DFT results

At the rev-vdW-DF2 level, an adlayer of iPr-dad on Si-terminated NiSi2(111) (1.54 nm² cell, iPr-dad: 1,4-diisopropyl-1,4-diazabutadiene) (remark: not checked against measurements; the surface itself rearranges; a forced packing, past saturation) shows a mean adsorption energy per adsorbate (negative if bound) (2.6 per nm²) of -1.05 eV and a mean adsorption energy per adsorbate (negative if bound) (3.3 per nm²) of 0.43 eV.
At the r2SCAN+rVV10//rev-vdW-DF2 level, an adlayer of NH3 on the Si termination of CoSi2(111) (surface cell area 1.12 nm²) (remark: not checked against measurements; at best metastable in rev-vdW-DF2) shows a mean adsorption energy per adsorbate (negative if bound) (5.4 per nm²) of -0.38 eV.
At the rev-vdW-DF2 level, an adlayer of C6H6 on Si-terminated TiSi2(111) in the C54 phase (surface cell area 1.82 nm²) (remark: not checked against measurements; at best metastable in rev-vdW-DF2; lies above a mixture of thinner and denser layers in rev-vdW-DF2) shows a mean adsorption energy per adsorbate (negative if bound) (2.8 per nm²) of -0.23 eV.
According to optB88-vdW//rev-vdW-DF2, a layer of NO adsorbed on the molybdenum/silicon-terminated (110) face of tetragonal-phase MoSi2 (surface cell area 1.25 nm²) (remark: not checked against measurements; at best metastable in rev-vdW-DF2; lies above a mixture of thinner and denser layers in rev-vdW-DF2) has a mean adsorption energy per adsorbate (negative if bound) (11.2 per nm²) of -1.82 eV.
At the r2SCAN+rVV10//rev-vdW-DF2 level, surface-bound AlF on the (111) facet of iridium (surface cell area 1.03 nm²) (remark: not checked against measurements) shows a mean adsorption energy per adsorbate (negative if bound) (1.0 per nm²) of -4.01 eV, a mean adsorption energy per adsorbate (negative if bound) (3.9 per nm²) of -4.39 eV, a mean adsorption energy per adsorbate (negative if bound) (7.8 per nm²) of -4.35 eV, a mean adsorption energy per adsorbate (negative if bound) (11.6 per nm²) of -4.16 eV, a mean adsorption energy per adsorbate (negative if bound) (12.6 per nm²) of -4.04 eV and a mean adsorption energy per adsorbate (negative if bound) (13.6 per nm²) of -3.95 eV.
At the optB88-vdW//rev-vdW-DF2 level, surface-bound NO on the (111) facet of rhodium (surface cell area 1.01 nm²) (remark: lies above a mixture of thinner and denser layers in rev-vdW-DF2) shows a mean adsorption energy per adsorbate (negative if bound) (13.9 per nm²) of -1.99 eV.
According to r2SCAN+rVV10//rev-vdW-DF2, an ethylbenzene adlayer on Mo(111) (1.2 nm² cell, PhEt: ethylbenzene) (remark: not checked against measurements) has a mean adsorption energy per adsorbate (negative if bound) (0.8 per nm²) of -2.38 eV, a mean adsorption energy per adsorbate (negative if bound) (1.7 per nm²) of -2.23 eV, a mean adsorption energy per adsorbate (negative if bound) (2.5 per nm²) of -2.09 eV and a mean adsorption energy per adsorbate (negative if bound) (3.3 per nm²) of -1.54 eV.
At the r2SCAN+rVV10//rev-vdW-DF2 level, an adlayer of AlCl on Cu(111) (0.9 nm² cell) (remark: not checked against measurements; lies above a mixture of thinner and denser layers in rev-vdW-DF2) shows a mean adsorption energy per adsorbate (negative if bound) (3.3 per nm²) of -2.74 eV, a mean adsorption energy per adsorbate (negative if bound) (4.4 per nm²) of -2.73 eV and a mean adsorption energy per adsorbate (negative if bound) (7.8 per nm²) of -2.81 eV.
According to rev-vdW-DF2, CH3* on Si-terminated IrSi(011) (axis setting b < a < c) (surface cell area 1.57 nm²) (remark: not checked against measurements; the surface itself rearranges; a forced packing, past saturation) has a mean adsorption energy per adsorbate (negative if bound) (12.7 per nm²) of -1.49 eV.
At the RPBE//rev-vdW-DF2 level, an adlayer of CO on Hf/N-terminated HfN(100) (1.03 nm² cell) (remark: not checked against measurements; the surface itself rearranges; at best metastable in rev-vdW-DF2; a forced packing, past saturation; the program warned about an electronic state) shows a mean adsorption energy per adsorbate (negative if bound) (15.6 per nm²) of 0.02 eV.
At the RPBE//rev-vdW-DF2 level, surface-bound AlCl on the (111) facet of platinum (surface cell area 1.29 nm²) (remark: not checked against measurements; the surface itself rearranges; lies above a mixture of thinner and denser layers in rev-vdW-DF2) shows a mean adsorption energy per adsorbate (negative if bound) (11.7 per nm²) of -2.16 eV.
At the r2SCAN+rVV10//rev-vdW-DF2 level, atomic Zn adlayer on Ni(111) (surface cell area 0.85 nm²) (remark: not checked against measurements; lies above a mixture of thinner and denser layers in rev-vdW-DF2) shows a mean adsorption energy per adsorbate (negative if bound) (4.7 per nm²) of -2.02 eV, a mean adsorption energy per adsorbate (negative if bound) (7.1 per nm²) of -2.10 eV and a mean adsorption energy per adsorbate (negative if bound) (9.4 per nm²) of -2.09 eV.
According to optB88-vdW//rev-vdW-DF2, NH3 on Ti5Si3(0001) with mixed Si/Ti termination (surface cell area 1.44 nm²) (remark: not checked against measurements; the program warned about an electronic state) has a mean adsorption energy per adsorbate (negative if bound) (0.7 per nm²) of -1.26 eV, a mean adsorption energy per adsorbate (negative if bound) (2.8 per nm²) of -1.11 eV and a mean adsorption energy per adsorbate (negative if bound) (4.2 per nm²) of -1.03 eV.
At the optB88-vdW//rev-vdW-DF2 level, surface-bound PF3 on the (0001) facet of ruthenium (surface cell area 1.02 nm²) shows a mean adsorption energy per adsorbate (negative if bound) (1.0 per nm²) of -1.80 eV, a mean adsorption energy per adsorbate (negative if bound) (2.0 per nm²) of -1.81 eV, a mean adsorption energy per adsorbate (negative if bound) (2.9 per nm²) of -1.83 eV, a mean adsorption energy per adsorbate (negative if bound) (3.9 per nm²) of -1.84 eV, a mean adsorption energy per adsorbate (negative if bound) (4.9 per nm²) of -1.67 eV and a mean adsorption energy per adsorbate (negative if bound) (5.9 per nm²) of -1.47 eV.
At the rev-vdW-DF2 level, an adlayer of CH3 on Al/Co-terminated CoAl(110) (0.91 nm² cell) (remark: not checked against measurements) shows a mean adsorption energy per adsorbate (negative if bound) (1.1 per nm²) of -2.30 eV, a mean adsorption energy per adsorbate (negative if bound) (3.3 per nm²) of -2.30 eV, a mean adsorption energy per adsorbate (negative if bound) (4.4 per nm²) of -2.30 eV, a mean adsorption energy per adsorbate (negative if bound) (6.6 per nm²) of -2.06 eV, a mean adsorption energy per adsorbate (negative if bound) (7.7 per nm²) of -1.97 eV and a mean adsorption energy per adsorbate (negative if bound) (8.8 per nm²) of -1.88 eV.
At the r2SCAN+rVV10//rev-vdW-DF2 level, surface-bound NO on the (110) facet of tungsten (surface cell area 1.14 nm²) shows a mean adsorption energy per adsorbate (negative if bound) (7.0 per nm²) of -3.77 eV, a mean adsorption energy per adsorbate (negative if bound) (8.8 per nm²) of -3.39 eV, a mean adsorption energy per adsorbate (negative if bound) (10.5 per nm²) of -3.07 eV, a mean adsorption energy per adsorbate (negative if bound) (14.1 per nm²) of -2.63 eV and a mean adsorption energy per adsorbate (negative if bound) (15.8 per nm²) of -2.35 eV.
According to optB88-vdW//rev-vdW-DF2, the (001) facet of θ-CuAl2, Al-terminated, with adsorbed NH3 (surface cell area 1.46 nm²) (remark: not checked against measurements) has a mean adsorption energy per adsorbate (negative if bound) (0.7 per nm²) of -0.91 eV, a mean adsorption energy per adsorbate (negative if bound) (2.7 per nm²) of -0.85 eV, a mean adsorption energy per adsorbate (negative if bound) (4.1 per nm²) of -0.75 eV and a mean adsorption energy per adsorbate (negative if bound) (5.5 per nm²) of -0.69 eV.
According to rev-vdW-DF2, an adlayer of NO on Co/Si-terminated CoSi(100) (1.17 nm² cell) (remark: not checked against measurements; the surface itself rearranges) has a mean adsorption energy per adsorbate (negative if bound) (10.2 per nm²) of -1.79 eV.
According to RPBE//rev-vdW-DF2, CH3 on NiAl(110) with mixed Al/Ni termination (surface cell area 0.94 nm²) (remark: not checked against measurements; a forced packing, past saturation) has a mean adsorption energy per adsorbate (negative if bound) (11.7 per nm²) of -0.64 eV.
At the r2SCAN+rVV10//rev-vdW-DF2 level, the C6H6 adlayer on the Mo/N-terminated β-Mo2N(001) surface (surface cell area 1.08 nm²) (remark: not checked against measurements; at best metastable in rev-vdW-DF2; a forced packing, past saturation) shows a mean adsorption energy per adsorbate (negative if bound) (3.7 per nm²) of -0.87 eV.
At the RPBE//rev-vdW-DF2 level, an adlayer of NO on Al-terminated γ-TiAl(110) (surface cell area 1.37 nm²) (remark: not checked against measurements; at best metastable in rev-vdW-DF2; the program warned about an electronic state) shows a mean adsorption energy per adsorbate (negative if bound) (11.7 per nm²) of -1.81 eV.
According to r2SCAN+rVV10//rev-vdW-DF2, adsorbed PF3 on the Ru/Si-terminated (110) surface of CsCl-type RuSi (surface cell area 0.97 nm²) (remark: not checked against measurements; at best metastable in rev-vdW-DF2; a forced packing, past saturation) has a mean adsorption energy per adsorbate (negative if bound) (7.2 per nm²) of -0.71 eV.
According to optB88-vdW//rev-vdW-DF2, CO-covered Sc/Si-terminated ScSi(010) (c < a < b setting) (surface cell area 1.16 nm²) (remark: not checked against measurements; the surface itself rearranges; the program warned about an electronic state) has a mean adsorption energy per adsorbate (negative if bound) (13.8 per nm²) of -0.96 eV.
According to optB88-vdW//rev-vdW-DF2, surface-bound PF3 on the (0001) facet of cobalt (surface cell area 0.85 nm²) (remark: not checked against measurements) has a mean adsorption energy per adsorbate (negative if bound) (1.2 per nm²) of -1.48 eV, a mean adsorption energy per adsorbate (negative if bound) (2.4 per nm²) of -1.51 eV, a mean adsorption energy per adsorbate (negative if bound) (3.5 per nm²) of -1.54 eV, a mean adsorption energy per adsorbate (negative if bound) (4.7 per nm²) of -1.57 eV and a mean adsorption energy per adsorbate (negative if bound) (5.9 per nm²) of -1.10 eV.
According to r2SCAN+rVV10//rev-vdW-DF2, C6H6* on Si-terminated tetragonal WSi2(112) (surface cell area 1.66 nm²) (remark: not checked against measurements; at best metastable in rev-vdW-DF2; a forced packing, past saturation) has a mean adsorption energy per adsorbate (negative if bound) (4.8 per nm²) of 0.90 eV.
At the r2SCAN+rVV10//rev-vdW-DF2 level, an adlayer of NO on Ni/Si-terminated NiSi(111) (1.16 nm² cell) (remark: not checked against measurements; the surface itself rearranges; at best metastable in rev-vdW-DF2; may be too high, as it was run without spin) shows a mean adsorption energy per adsorbate (negative if bound) (10.4 per nm²) of -1.88 eV.
According to RPBE//rev-vdW-DF2, an adlayer of NO on the Si termination of TaSi2(10-12) (surface cell area 1.53 nm²) (remark: not checked against measurements; the surface itself rearranges) has a mean adsorption energy per adsorbate (negative if bound) (0.7 per nm²) of -2.05 eV, a mean adsorption energy per adsorbate (negative if bound) (2.6 per nm²) of -1.88 eV, a mean adsorption energy per adsorbate (negative if bound) (3.9 per nm²) of -1.79 eV and a mean adsorption energy per adsorbate (negative if bound) (7.9 per nm²) of -1.58 eV.
According to rev-vdW-DF2, an adlayer of chd on Al-terminated RuAl(100) (1.07 nm² cell, chd: 1,3-cyclohexadiene) (remark: not checked against measurements) has a mean adsorption energy per adsorbate (negative if bound) (0.9 per nm²) of -1.75 eV, a mean adsorption energy per adsorbate (negative if bound) (1.9 per nm²) of -1.79 eV and a mean adsorption energy per adsorbate (negative if bound) (2.8 per nm²) of -1.79 eV.